## monoclinic ZrO2 [P2_1/c], hafnium-silicon pair (Hf_Zr–Si_Zr), charge -1, spin 1/2, about C1 symmetry, nucleus: Zr with 7 O at 2.03 to 2.31 Å, 2.93 Å from the atom with the most spin
HSE06 results
quadrupole coupling eQVzz/h of ⁹¹Zr: -24.4 MHz
field-gradient asymmetry η: 0.52
net spin on the atom (in its Voronoi cell): 0.002 electrons
net s spin on the atom (in its PAW sphere): 0.001 electrons